Simulation summary

orthorhombic Hf2TiN(001) (Immm, #71) was studied in DFT-r2SCAN, where its electron work function equals 3.42 eV. rhombohedral Au2Al3Sn(0001) (R-3m, #166) was studied in DFT-r2SCAN, where its electron work function equals 4.46 eV. Within r2SCAN+rVV10, orthorhombic Ge2Te2Se(010) (Cmc21, #36) is found to have an electron work function of 4.70 eV. cubic ScVOs2(110) (Fm-3m, #225) was studied in DFT-r2SCAN, where its electron work function equals 4.38 eV. Within DFT-r2SCAN, tetragonal Ca3LaFe8As8(113) (P4/mmm, #123) is found to have an electron work function of 3.98 eV. The (113) surface of MgSiB2 (P42/mmc) was studied in DFT-r2SCAN, where its electron work function equals 3.81 eV. Within DFT-r2SCAN, orthorhombic Rh5Ge3(120) (Pbam, #55) is found to have an electron work function of 4.67 eV. Within DFT-r2SCAN, orthorhombic PdSn(111) is found to have an electron work function of 4.50 eV. The (312) surface of Ti4Tc4Si7 (I4/mmm) was studied in DFT-r2SCAN, where its electron work function equals 4.43 eV. orthorhombic Sc2WB3(010) (Cmcm, #63) was studied in DFT-r2SCAN, where its electron work function equals 3.29 eV. Within DFT-r2SCAN, orthorhombic Ho5Pt4(001) (Pnma, #62) is found to have an electron work function of 3.00 eV. hexagonal Cr2Pt2N(0001) (P63/mmc, #194) (spin-unpolarized) was studied in DFT-PBEsol, where its electron work function equals 5.39 eV. orthorhombic MnTaN2(112) (Cmcm, #63) was studied in r2SCAN+rVV10, where its electron work function equals 4.26 eV. The (001) surface of TiV4RuAg2 (P4/nmm) was studied in DFT-PBEsol, where its electron work function equals 4.49 eV. Within DFT-r2SCAN, tetragonal YRu2Al2B(001) (P4/mmm, #123) is found to have an electron work function of 3.02 eV. The (20-21) surface of ZrGa2Al (P-3m1) was studied in DFT-r2SCAN, where its electron work function equals 4.33 eV. monoclinic AuAl(31-2) (C2/m, #12) was studied in DFT-r2SCAN, where its electron work function equals 4.69 eV. Within DFT-r2SCAN, the (11-20) surface of Sc5Zr2Ta3Os10 (R3m) is found to have an electron work function of 4.42 eV. Within DFT-r2SCAN, the (110) surface of HfZrRu2 (Fm-3m) is found to have an electron work function of 4.27 eV. Within DFT-r2SCAN, cubic LiMgCuAl(110) (F-43m, #216) is found to have an electron work function of 3.54 eV. Within DFT-r2SCAN, the (32-51) surface of Pd12Ag6Tl (R-3) is found to have an electron work function of 4.88 eV. hexagonal PtReN2(11-22) (P63/mmc, #194) was studied in DFT-PBEsol, where its electron work function equals 4.79 eV. rhombohedral CsLa2YTe4(01-18) (R-3m, #166) was studied in r2SCAN+rVV10, where its electron work function equals 2.73 eV. orthorhombic TaIrB3(151) (Cmcm, #63) was studied in DFT-r2SCAN, where its electron work function equals 4.72 eV. Within DFT (LDA), tetragonal YPdPt2(110) (P4/mmm, #123) is found to have an electron work function of 4.59 eV. Within DFT-r2SCAN, tetragonal TiZnGa2(101) (P4/mmm, #123) is found to have an electron work function of 4.10 eV. hexagonal HfPtGe(10-10) (P63mc, #186) was studied in DFT-r2SCAN, where its electron work function equals 3.69 eV. Within DFT-r2SCAN, the (21-30) surface of Hf5Si3B (P63/mcm) is found to have an electron work function of 4.41 eV. orthorhombic Ca2Pd2Ga(001) (Immm, #71) was studied in DFT-r2SCAN, where its electron work function equals 2.18 eV. monoclinic WMo2Al8(112) (C2/m, #12) was studied in DFT-r2SCAN, where its electron work function equals 4.35 eV. Within DFT-r2SCAN, tetragonal RbY2Au4(001) (I4/mmm, #139) is found to have an electron work function of 1.37 eV. Within DFT-r2SCAN, hexagonal close-packed iridium(0001) is found to have an electron work function of 5.62 eV. In experiments on Ir (fcc (A1), Fm-3m), the work function is 5.4 eV.